Computed values

* rhombohedral CuZnSe2 (space group R3m), (11-20) slab, 5.8 Å film: PET-OMAD-S (machine-learned potential) surface energy 0.46 J/m²
* wurtzite aluminum nitride, neutral nitrogen vacancy defect (VN), under -0.5% of biaxial strain in the (0001) plane, 36-atom cell: PBEsol+D3 net spin moment of the cell 0.998 μB, largest spin moment on one atom 0.236 μB
* CsCl-type SrCd, (110) slab, 14.0 Å film: SevenNet-0 (machine-learned potential) surface energy 0.26 J/m²
* CoAgCu3 (space group Imm2), (010) surface, 5.5 Å film: DFT (PBE) (remark: doubtful) density of states within about 0.2 eV of the Fermi level 0.925 states/eV per atom
* Zr2Br7Cl (space group P1): TPSS (remark: doubtful) electron effective mass 2.90 electron masses
* rhombohedral HfTiC2 (space group R-3m), neutral antisite titanium on the hafnium sublattice (TiHf), 28-atom cell: revPBE density of states within about 0.4 eV of the Fermi level 0.155 states/eV per atom
* TiRuO4 (space group Cmmm), (010) surface, 6.6 Å film: DFT (r2SCAN) largest spin moment on one atom 0.997 μB, density of states within about 0.2 eV of the Fermi level 0.069 states/eV per atom, spin polarisation near the Fermi level -92.83 %
* CoB (space group Pnma), (001) surface, 7.8 Å film: DFT (PBEsol) density of states within about 0.2 eV of the Fermi level 0.739 states/eV per atom
* trigonal TiSnSi2O8 (space group P3m1): WC hole mass (harmonic mean over directions) 1.684 m_e
* alpha-boron (space group R-3m), neutral vacancy (VB) (7-fold site), 48-atom cell, from the pure elements: SevenNet-l3i5+D3(BJ) (machine-learned potential) formation energy 2.24 eV
* Mo7W (space group Im-3m), neutral Mo vacancy (next to 8 Mo), 32-atom cell: DFT (PBEsol) mean outward shift of the defect site's first shell of neighbours -0.015 Å, largest shift of a host atom 0.031 Å
* 1T'-molybdenum ditelluride, sheet, 3 layers: PBE+D3(BJ) density of states within about 0.2 eV of the Fermi level 0.331 states/eV per atom